DFT results

When calcium gallium silicide (CaGa2Si2) [P-3m1] is calculated with r²SCAN, the energy of formation is -0.26 eV/atom.

We ran r²SCAN on nickel gold germanide (Ni6AuGe) [P4/mmm] and found that its energy of formation is -0.04 eV/atom.

When gallium titanium nitride (Ga2Ti5N3) [R-3m] is calculated with r²SCAN, the energy of formation is -1.44 eV/atom.

We ran r²SCAN+U on barium strontium iron oxide (BaSr11Fe8O24) [C2/m] and found that its energy of formation is -2.53 eV/atom.

We ran HSEsol on stannite-type Cu2CdSiTe4 and found that its energy of formation is -0.29 eV/atom.

We ran r²SCAN+rVV10 on K8Sr8Sn8HCl38F [P1] and found that its energy of formation is -2.12 eV/atom.

When SnBi4Po7 [P-3m1] is calculated with rev-vdW-DF2, the energy of formation is -0.14 eV/atom.

When Zr3TlP2S2 [R-3m] is calculated with r²SCAN, the energy of formation is -1.44 eV/atom.